Task: estimate the r2SCAN result for Sr2InO4 [I4/mmm] (remark: without LO-TO splitting).
Answer: highest optical phonon frequency at Γ 700 cm^-1

Task: estimate the PBEsol result for C<sub>2</sub>RhY [Amm2, No. 38] (uniaxial [010] strain of +2%, laterally clamped).
Answer: electronic density of states near the Fermi level (within about 0.2 eV) 0.204 states/eV per atom, strain energy E<sub>s</sub> 5.896 meV atom⁻¹ and uniaxial stress (+ tensile, − compressive) 7.167 GPa

Task: estimate the PBEsol result for AgAl<sub>6</sub>Ca [P4/mmm, No. 123] (remark: without LO-TO splitting).
Answer: highest optical phonon frequency at Γ 405 cm^-1

Q: What does HSE12s give for CaGe<sub>2</sub>Ir [R-3m, No. 166]?
A: The volume is 19.5 Å3/atom.